First-principles data

Compound	Case	Method	Remark	¹⁷O quadrupole coupling constant (C_Q) [MHz]	η (EFG)
a-InGaZnO4	O atom (bonded to 1 In and 2 Zn; 3.48 Å from the defect) at an O vacancy (charge 0; the missing O was bonded to 2 In and 2 Zn; nearest metals In at 1.7 Å, Zn at 1.8 Å, In at 2.4 Å, Ga at 3.0 Å and Zn at 3.5 Å)	r2SCAN meta-GGA	such values missed their lab check; a learned potential made the glass; includes a lasting rearrangement of the glass	4.42	0.74